Calculated properties

compound, space group, case, functional, remark, result
"Ge(100)(2×1) with 0.5 ML OH and 0.5 ML H paired on each dimer, with OH confined to one side of the row", -, "C atom (in C2H5; bonded to 3 H and C) of reacted ZnEt2 (split into C2H6OZn (with OH from the slab, on O) and C2H5 (on Ge)), surface coverage 0.78 nm⁻²", r2SCAN on r2SCAN+rVV10 geometries, other products may be lower, "Bader charge of C (ground state) 0.00 e; Bader charge of C (with the core hole, counting its charge) -1.13 e; adsorbate's gain of Bader electrons with the core hole (which overstates the charge transfer) 0.26"
"Al2O3 (amorphous, bare surface)", -, "C atom (in CH3O; bonded to 3 H and O) of reacted MeOH (split into CH3O (on Al) and H (on O)), surface coverage 0.90 nm⁻²", r2SCAN on r2SCAN+rVV10 geometries, "one small patch, and a learned potential made the glass; other products may be lower", "Bader charge of C (ground state) 0.45 e; Bader charge of C (with the core hole, counting its charge) -0.57 e; adsorbate's gain of Bader electrons with the core hole (which overstates the charge transfer) 0.10"
W(110) (clean surface), -, "C atom (bonded to H, 2 C and Mo; C-C 1.39 to 1.42 Å, C-Mo 2.42 Å; one of 5 alike) of intact adsorbed Mo(C6H6)2, surface coverage 0.88 nm⁻²", r2SCAN on r2SCAN+rVV10 geometries, "partly dissociated, with a bond stretched by over 18%; a charge-transfer final state, so the main line may lie higher", "Bader charge of C (with the core hole, counting its charge) -1.28 e; adsorbate's gain of Bader electrons with the core hole (which overstates the charge transfer) 0.93"
bare Cu2O(111), -, "C atom (in C3H9Si; bonded to 3 H and Si, and to Cu of the surface) of reacted SiMe3Cl (split into C3H9Si (on Cu and O) and Cl (on Cu)), coverage 0.81 per nm²", r2SCAN on r2SCAN+rVV10 geometries, "another termination may be more stable; the surface is metastable, as it has a lower form; includes a rearrangement of the slab; other products may be lower", "Bader charge of C (ground state) -0.75 e; Bader charge of C (with the core hole, counting its charge) -1.42 e; adsorbate's gain of Bader electrons with the core hole (which overstates the charge transfer) 0.23"
hexagonal La2O3(0001) hydroxylated to 10.0 OH groups/nm², -, "C atom (in C5H7O2; bonded to H and 2 C) of reacted acetylacetone (enol) (split into C5H7O2 (on La) and H (on O)), surface coverage 0.83 nm⁻²", r2SCAN on r2SCAN+rVV10 geometries, "one of several forms of this termination; the surface is metastable, as it has a lower form; other products may be lower", Bader charge of C (ground state) 0.00 e
"hydroxylated monoclinic HfO2(-111), with 2.3 terminal OH and 2.3 bridging OH per nm²", -, "C atom (in COS; bonded to O and S, and to O of the surface) of reacted COS (turned into CHO2S (with OH from the slab, on Hf)), coverage 0.76 per nm²", r2SCAN on r2SCAN+rVV10 geometries, other products may be lower, Bader charge of C (ground state) 1.28 e
clean (001)-oriented C54 TiSi2 surface, -, "C atom (in C6H18N3Ti; bonded to 3 H and N; 5.1 Å above the adsorbate-free surface's top heavy atom; one of 5 alike) of reacted TiCp(NMe2)3 (split into C6H18N3Ti (on Si and Ti) and C5H5 (on Ti)), surface coverage 0.64 nm⁻²", r2SCAN on r2SCAN+rVV10 geometries, "the thin slab distorts; the surface is metastable, as it has a lower form; other products may be lower", Bader charge of C (ground state) 0.36 e; range of the initial-state C 1s shifts over the like atoms (highest less lowest) 0.24 eV
"Si(100)(2×1) with 0.5 ML OH and 0.5 ML H paired on each dimer, with OH confined to one side of the row", -, "C atom (in a molecule with no bond to the surface; bonded to 3 H and C) of intact adsorbed BuNH2, surface coverage 0.85 nm⁻²", r2SCAN on r2SCAN+rVV10 geometries, "the surface is metastable, as it has a lower form", "Bader charge of C (ground state) -0.03 e; Bader charge of C (with the core hole, counting its charge) -1.08 e; adsorbate's gain of Bader electrons with the core hole (which overstates the charge transfer) 0.05"
hydroxylated (-111) surface of monoclinic ZrO2 with 4.5 bridging OH groups per nm², -, "C atom (bonded to H and 2 C; one of 5 alike) of intact adsorbed PhSH, surface coverage 0.75 nm⁻²", r2SCAN on r2SCAN+rVV10 geometries, "at best metastable, as a reacted form is lower", "Bader charge of C (ground state) 0.01 e; Bader charge of C (with the core hole, counting its charge) -1.25 e; adsorbate's gain of Bader electrons with the core hole (which overstates the charge transfer) 0.11; range of the initial-state C 1s shifts over the like atoms (highest less lowest) 0.13 eV"
"silanol-terminated SiO2 (α-cristobalite, (101) face) with 4.9 single ≡Si–OH sites per nm²", -, "C atom (in a molecule with no bond to the surface; bonded to 3 H and Si) of intact adsorbed SiHMe(OEt)2, surface coverage 0.61 nm⁻²", r2SCAN on r2SCAN+rVV10 geometries, -, "Bader charge of C (ground state) -0.78 e; Bader charge of C (with the core hole, counting its charge) -1.45 e; adsorbate's gain of Bader electrons with the core hole (which overstates the charge transfer) 0.04"
Pt(111) (clean surface), -, "C atom (bonded to H and 2 C, and to Pt of the surface) of intact adsorbed hexafluoroacetylacetone (enol), surface coverage 0.94 nm⁻²", r2SCAN on r2SCAN+rVV10 geometries, -, "Bader charge of C (ground state) -0.03 e; Bader charge of C (with the core hole, counting its charge) -1.11 e; adsorbate's gain of Bader electrons with the core hole (which overstates the charge transfer) 0.85"
"β-Si3N4(10-10) (4.5 NH2/nm², 4.5 NH/nm²)", -, "C atom (bonded to 3 H and C; one of 2 alike) of intact adsorbed ZnEt2, surface coverage 0.76 nm⁻²", r2SCAN on r2SCAN+rVV10 geometries, -, "Bader charge of C (ground state) 0.12 e; Bader charge of C (with the core hole, counting its charge) -1.08 e; adsorbate's gain of Bader electrons with the core hole (which overstates the charge transfer) 0.10; range of the initial-state C 1s shifts over the like atoms (highest less lowest) 0.27 eV"
Ta(110) (clean surface), -, "C atom (in CH3Ga; bonded to 3 H and Ga) of reacted GaMe3 (split into CH3Ga (on Ta) and 2 × CH3 (on Ta)), surface coverage 0.81 nm⁻²", r2SCAN on r2SCAN+rVV10 geometries, "other products may be lower; a charge-transfer final state, so the main line may lie higher", "Bader charge of C (with the core hole, counting its charge) -1.22 e; adsorbate's gain of Bader electrons with the core hole (which overstates the charge transfer) 0.82"
clean GaN(10-10) surface, -, "C atom (bonded to O and Mo; one of 5 alike) of intact adsorbed Mo(CO)6, surface coverage 1.01 nm⁻²", r2SCAN on r2SCAN+rVV10 geometries, -, Bader charge of C (ground state) 0.74 e; range of the initial-state C 1s shifts over the like atoms (highest less lowest) 0.37 eV
am-Ta2O5 with a surface OH concentration of 4.7 per nm², -, "C atom (in C6H16HfN2; bonded to 3 H and N; one of 2 alike) of the adsorbed product of the step O-H* + O-Hf(NEtMe)3* → (O)2Hf(NEtMe)2* + HNEtMe (earlier: Hf(NEtMe)4 binds at O-H and loses NEtMe as HNEtMe), surface coverage 0.79 nm⁻²", r2SCAN on r2SCAN+rVV10 geometries, "one small patch, and a learned potential made the glass; the surface is metastable, as it has a lower form; the product may have lower forms", "Bader charge of C (ground state) 0.34 e; Bader charge of C (with the core hole, counting its charge) -0.75 e; adsorbate's gain of Bader electrons with the core hole (which overstates the charge transfer) 0.13; range of the initial-state C 1s shifts over the like atoms (highest less lowest) 0.24 eV"
4H-silicon carbide, P6_3mc, "mercury replacing silicon (Hg_Si), 4H polytype, charge -2, on the Si site with 4 C at 1.89 to 1.90 Å, atom: C with 3 Si at 1.80 to 1.81 Å and 1 Hg at 2.18 Å, 2.2 Å from the defect", DFT-r2SCAN, -, Bader charge of C (ground state) -2.47 e; change in the Bader charge of C (from the perfect crystal) 0.26 e
"Si0.5Ge0.5(100) with every Si–Ge dimer saturated by OH (on Si) and H (on Ge), adjacent dimers in a row oppositely oriented", -, "C atom (in C4F6; bonded to 2 F and C) of reacted hexafluorobutadiene (inserted into a surface Ge-Si bond), surface coverage 0.82 nm⁻²", r2SCAN on r2SCAN+rVV10 geometries, "one random arrangement of the alloy; other products may be lower; less sure, as electrons probably drifted into a level that the hole pulls down", "Bader charge of C (with the core hole, counting its charge) 0.26 e; adsorbate's gain of Bader electrons with the core hole (which overstates the charge transfer) 0.37"
Ru(0001) with 1 ML of H in fcc sites, -, "C atom (in a molecule with no bond to the surface; bonded to 3 C) of intact adsorbed benzaldehyde, surface coverage 0.99 nm⁻²", r2SCAN on r2SCAN+rVV10 geometries, -, Bader charge of C (ground state) -0.07 e
(111) surface of TiN with a full NH overlayer where the next nitrogen layer would lie, -, "C atom (bonded to H, O and 2 C) of intact adsorbed AlMe2(OiPr), surface coverage 1.08 nm⁻²", r2SCAN on r2SCAN+rVV10 geometries, an idealized termination, Bader charge of C (ground state) 0.60 e
Pd(111) (clean surface), -, "C atom (in C2H5Ga; bonded to 3 H and C) of reacted GaEt3 (split into C2H5Ga (on Pd) and 2 × C2H5 (on Pd)), surface coverage 0.95 nm⁻²", r2SCAN on r2SCAN+rVV10 geometries, other products may be lower, Bader charge of C (ground state) 0.01 e
ditantalum nitride (Ta2N), P-31m, "interstitial carbon (C_i), another low site, C next to 6 Ta, host N displaced off the lattice sites, 2.14 Å from the nearest ideal Ta site", DFT-r2SCAN, -, Bader charge of C -1.97 e; Bader volume of C 10.6 Å³
anatase TiO2(001) hydroxylated to 4.7 terminal OH groups/nm², -, "C atom (in C2H6Al; bonded to 3 H and Al; C-Al 1.97 Å) of the adsorbed product of the step O-H* + AlMe3 → O-AlMe2* + CH4, surface coverage 0.78 nm⁻²", r2SCAN on r2SCAN+rVV10 geometries, the real surface's full reconstruction is left out; the product may have lower forms, "Bader charge of C (ground state) -0.76 e; Bader charge of C (with the core hole, counting its charge) -1.36 e; adsorbate's gain of Bader electrons with the core hole (which overstates the charge transfer) 0.11"
nickel monosilicide (NiSi), Pnma, "single C atom in the nickel vacancy (V_Ni), shifted away from the vacancy centre,, MnP structure, 96-atom host supercell", DFT-r2SCAN, -, Bader charge of C -2.54 e; shortest C-Si distance 1.89 Å; displacement of C off the lattice site 0.91 Å; coordination number of C 5; relaxation volume 1.5 Å³; lowest principal value of the elastic dipole tensor -6.4 eV
clean AlN(10-10) surface, -, "C atom (in C6O5W; bonded to W, and to N of the surface) of reacted W(CO)6 (split into C6O5W (on Al and N) and O (on Al)), surface coverage 1.08 nm⁻²", r2SCAN on r2SCAN+rVV10 geometries, "other products may be lower; less sure, as electrons probably drifted into a level that the hole pulls down", "Bader charge of C (with the core hole, counting its charge) -0.34 e; adsorbate's gain of Bader electrons with the core hole (which overstates the charge transfer) 1.47"